Computed values

- monoclinic molybdenum nickel arsenide MoNiAs₂ (space group P2₁/m): GGA-PBE ΔH_f -0.25 eV per atom
- orthorhombic zirconium titanium tantalum boride ZrTi₂TaB₆ (space group Amm2): r²SCAN ΔH_f -0.99 eV per atom
- tetragonal iron cobalt ruthenium phosphide FeCoRuP (space group P4/nmm): r²SCAN ΔH_f -0.16 eV per atom
- rhombohedral barium zirconium tin oxide Ba₃Zr₄SnO₁₂ (space group R3m): r²SCAN ΔH_f -3.34 eV per atom
- monoclinic rubidium thallium gold bromide RbTlAu₂Br₆ (space group P2₁/m): r²SCAN+rVV10 ΔH_f -0.73 eV per atom
- orthorhombic magnesium tin fluoride MgSn₂F₆ (space group Pnnm): GGA-PBE ΔH_f -2.67 eV per atom
- tetragonal Mn₂LiAsS (space group P4mm): r²SCAN ΔH_f -0.84 eV per atom
- hexagonal barium vanadium oxide BaVO₃ (space group P6₃/mmc): GGA-PBE ΔH_f -2.64 eV per atom